Simulation summary

DFT-PBEsol predicts that BaSrTi2O6 (space group R3m) (+1% biaxial strain in the (0001) plane) has an energy difference ΔE with respect to the unstrained lattice of 2.402 meV per atom and a half-trace of the in-plane stress tensor (compression negative) of 3.373 GPa.